- 2H-tungsten disulphide, niobium incorporated on the tungsten sublattice next to the hydrogen interstitial: r2SCAN binding energy (positive if they attract) (Nb_W(-1) + H_i(+1) → Nb_W–H_i(0)) 0.77 eV
- β-silicon nitride (space group P6₃/m), hafnium incorporated on the silicon sublattice next to magnesium incorporated on the silicon sublattice: r2SCAN binding energy (positive if they attract) (Hf_Si(0) + Mg_Si(0) → Hf_Si–Mg_Si(0)) -0.15 eV, binding energy (positive if they attract) (Hf_Si(0) + Mg_Si(-1) → Hf_Si–Mg_Si(-1)) 0.18 eV, binding energy (positive if they attract) (Hf_Si(0) + Mg_Si(-2) → Hf_Si–Mg_Si(-2)) 0.05 eV
- monoclinic gallia, germanium incorporated on the gallium sublattice next to indium incorporated on the gallium sublattice: HSE06 binding energy (positive if they attract) (Ge_Ga(+1) + In_Ga(0) → Ge_Ga–In_Ga(+1)) 0.03 eV
- wurtzite ZnO (space group P63mc), Mg on Zn's site next to interstitial Zn: HSE06 (remark: Mg_Zn–Zn_i(+2) has rearranged away from the named sites) binding energy (positive if they attract) (Mg_Zn(0) + Zn_i(+2) → Mg_Zn–Zn_i(+2)) 0.19 eV
- o-hafnium dioxide (space group Pca2₁), titanium incorporated on the hafnium sublattice next to a hafnium vacancy defect: HSE06 (remark: Ti_Hf–v_Hf(-4) may not be converged; Ti_Hf–v_Hf can rearrange into a lower defect; v_Hf(-4) may not be converged; v_Hf can rearrange into a lower defect) binding energy (positive if they attract) (Ti_Hf(0) + v_Hf(-4) → Ti_Hf–v_Hf(-4)) 0.55 eV
- hexagonal La2O3 (space group P-3m1), Al on La's site next to Zr on La's site: HSE06 (remark: the host may rearrange around Al_La–Zr_La(+2)) binding energy (positive if they attract) (Fermi level at the host's own trapped hole's level) 0.16 eV
- alpha-Al2O3 (space group R-3c), C on O's site next to Zr on Al's site: PBE0 (remark: C_O–Zr_Al(+5) may not be converged; the host may rearrange around C_O–Zr_Al(+5); C_O(+4) may not be converged) binding energy (positive if they attract) (C_O(+4) + Zr_Al(+1) → C_O–Zr_Al(+5)) -1.25 eV
- AlN (aluminum nitride), gallium incorporated on the aluminum sublattice next to lithium incorporated on the aluminum sublattice: r2SCAN binding energy (positive if they attract) (Ga_Al(0) + Li_Al(+1) → Ga_Al–Li_Al(+1)) 0.02 eV, binding energy (positive if they attract) (Ga_Al(0) + Li_Al(0) → Ga_Al–Li_Al(0)) 0.05 eV, binding energy (positive if they attract) (Ga_Al(0) + Li_Al(-1) → Ga_Al–Li_Al(-1)) 0.00 eV, binding energy (positive if they attract) (Ga_Al(0) + Li_Al(-2) → Ga_Al–Li_Al(-2)) -0.01 eV
- HfZrO₄ (HZO) (space group Pc), strontium incorporated on the hafnium sublattice next to an oxygen vacancy defect, an ordered alloy: HSE06 binding energy (positive if they attract) (Fermi level at mid-gap) 1.78 eV, binding energy (positive if they attract) (Fermi level at the conduction band's bottom) -0.01 eV, binding energy (positive if they attract) (between neutral defects) 6.99 eV
- bixbyite indium sesquioxide, carbon incorporated on the oxygen sublattice next to molybdenum incorporated on the indium sublattice: HSE06 (remark: the host may rearrange around C_O–Mo_In(+8); C_O–Mo_In(+8) may not be converged; C_O(+6) may not be converged; a level of C_O–Mo_In may be missing) binding energy (positive if they attract) (Fermi level at the host's own trapped hole's level) -5.79 eV
- monoclinic zirconium oxide, germanium incorporated on the zirconium sublattice next to scandium incorporated on the zirconium sublattice: PBE0 binding energy (positive if they attract) (Ge_Zr(0) + Sc_Zr(0) → Ge_Zr–Sc_Zr(0)) 0.46 eV, binding energy (positive if they attract) (Ge_Zr(0) + Sc_Zr(-1) → Ge_Zr–Sc_Zr(-1)) 0.10 eV, binding energy (positive if they attract) (Ge_Zr(-2) + Sc_Zr(-1) → Ge_Zr–Sc_Zr(-3)) -0.19 eV
- MgO (space group Fm-3m), Ti on Mg's site next to interstitial H: PBE0 binding energy (positive if they attract) (Ti_Mg(+2) + H_i(+1) → Ti_Mg–H_i(+3)) -0.71 eV, binding energy (positive if they attract) (Ti_Mg(+1) + H_i(+1) → Ti_Mg–H_i(+2)) -0.34 eV, binding energy (positive if they attract) (Ti_Mg(0) + H_i(+1) → Ti_Mg–H_i(+1)) 0.90 eV, binding energy (positive if they attract) (Ti_Mg(+1) + H_i(-1) → Ti_Mg–H_i(0)) 1.59 eV, binding energy (positive if they attract) (Ti_Mg(0) + H_i(-1) → Ti_Mg–H_i(-1)) 0.96 eV
- h-BN (space group P63/mmc), Al on B's site next to a vacancy of B: HSE06 (remark: v_B can rearrange into a lower defect) binding energy (positive if they attract) (Al_B(0) + v_B(-1) → Al_B–v_B(-1)) 1.41 eV
- zinc-blende GaSb (space group F-43m), Be on Ga's site next to Te on Sb's site: HSE06 binding energy (positive if they attract) (Be_Ga(-1) + Te_Sb(+1) → Be_Ga–Te_Sb(0)) 0.34 eV
- InP (indium(III) phosphide), beryllium incorporated on the indium sublattice next to cadmium incorporated on the indium sublattice: HSE06 (remark: the host may rearrange around Be_In–Cd_In(0)) binding energy (positive if they attract) (Be_In(-1) + Cd_In(-1) + 2 h⁺ → Be_In–Cd_In(0)) 0.49 eV
- zinc blende SiGe, germanium vacancy defect next to a germanium vacancy defect, an ordered alloy: r2SCAN (remark: v_Ge–v_Ge(0) can rearrange into a lower defect; v_Ge(0) can rearrange into a lower defect) binding energy (positive if they attract) (v_Ge(0) + v_Ge(0) → v_Ge–v_Ge(0)) 1.41 eV